First-principles data

As2S2Te (space group R3m)
functional: r2SCAN+SOC
harmonic mean of the directional hole effective masses: 0.446 mₑ